Simulation summary

r2SCAN run on V-Mn-Al compound V8MnAl (#83), element: Al finished: surface energy of the lowest termination of the easiest face = 2.42 J/m²
r2SCAN+rVV10 run on Ca3ThN3 (calcium thorium nitride) (#221) finished: surface energy of the lowest termination of the easiest face = 0.81 J/m², work function of the lowest termination of the easiest face = 2.83 eV
r2SCAN run on Sc4GeS2 (#63) finished: surface energy of the lowest termination of the easiest face = 0.91 J/m², work function of the lowest termination of the easiest face = 3.46 eV
r2SCAN+rVV10 run on La3BaSbTe3 (#123) finished: surface energy of the lowest termination of the easiest face = 0.44 J/m², work function of the lowest termination of the easiest face = 1.98 eV
r2SCAN run on Cd2Cu6Sc2Ba3O5 (#25) finished: surface energy of the lowest termination of the easiest face = 0.45 J/m²
r2SCAN run on Ni9Pt (Cmmm) finished: surface energy of the lowest termination of the easiest face = 1.99 J/m², work function of the lowest termination of the easiest face = 4.89 eV, share of Pt in the easiest face as seen from above = 11 %
r2SCAN+D4 run on HfY14CaON15 (#123) finished: surface energy of the lowest termination of the easiest face = 0.86 J/m², work function of the lowest termination of the easiest face = 1.20 eV
r2SCAN run on CaLaTh2N4 (calcium lanthanum thorium nitride) (#10) finished: surface energy of the lowest termination of the easiest face = 0.86 J/m², work function of the lowest termination of the easiest face = 1.75 eV
r2SCAN run on Sc8BaAs4Se6 (#10) finished: surface energy of the lowest termination of the easiest face = 0.49 J/m², work function of the lowest termination of the easiest face = 0.81 eV
r2SCAN run on Sc5Ca2As5S2 (#139) finished: surface energy of the lowest termination of the easiest face = 0.46 J/m², work function of the lowest termination of the easiest face = 2.73 eV
r2SCAN run on Ta-Ga-Al compound TaGaAl2 (#139) finished: surface energy of the lowest termination of the easiest face = 1.55 J/m²
r2SCAN run on WTa3SiB4 (#59), element: Si finished: surface energy of the lowest termination of the easiest face = 1.82 J/m², work function of the lowest termination of the easiest face = 4.68 eV
r2SCAN run on Pt2Sc4Th2SrBaGe2N2 (#51) finished: surface energy of the lowest termination of the easiest face = 0.22 J/m², work function of the lowest termination of the easiest face = 2.30 eV
r2SCAN run on Mn5AlB6 (manganese aluminum boride) (#11) finished: surface energy of the lowest termination of the easiest face = 1.86 J/m², work function of the lowest termination of the easiest face = 4.29 eV, share of Al in the easiest face as seen from above = 29 %
r2SCAN run on La2YThN4 (Imma) finished: surface energy of the lowest termination of the easiest face = 0.87 J/m², work function of the lowest termination of the easiest face = 1.44 eV
r2SCAN+rVV10 run on Ac5RaSb2Te4 (#123) finished: surface energy of the lowest termination of the easiest face = 0.41 J/m², work function of the lowest termination of the easiest face = 1.72 eV
r2SCAN+rVV10 run on Sr11YTi8O28 (strontium yttrium titanium oxide) (#8) finished: surface energy of the lowest termination of the easiest face = 0.87 J/m²
r2SCAN run on Sr3MgAu5 (Pmmn) finished: surface energy of the lowest termination of the easiest face = 0.48 J/m², work function of the lowest termination of the easiest face = 2.30 eV
r2SCAN run on Ti4GeSi7 (P-1) finished: surface energy of the lowest termination of the easiest face = 1.31 J/m², work function of the lowest termination of the easiest face = 4.17 eV, share of Si in the easiest face as seen from above = 2 %
r2SCAN run on Ba-Y-Pt compound BaYPt4 (#166) finished: surface energy of the lowest termination of the easiest face = 0.65 J/m², work function of the lowest termination of the easiest face = 1.87 eV
r2SCAN run on Ba2Y2Sc6In4O3 (I-4m2) finished: surface energy of the lowest termination of the easiest face = 0.25 J/m², work function of the lowest termination of the easiest face = 1.75 eV
r2SCAN run on η-carbide Cr3Nb3C finished: surface energy of the lowest termination of the easiest face = 2.39 J/m², work function of the lowest termination of the easiest face = 4.03 eV
r2SCAN run on Ba3Sc2Cu6Ga2O5 (Pmm2) finished: surface energy of the lowest termination of the easiest face = 0.40 J/m², work function of the lowest termination of the easiest face = 2.87 eV
r2SCAN run on Na2Ti15N18 (sodium titanium nitride) (#162) finished: surface energy of the lowest termination of the easiest face = 0.71 J/m²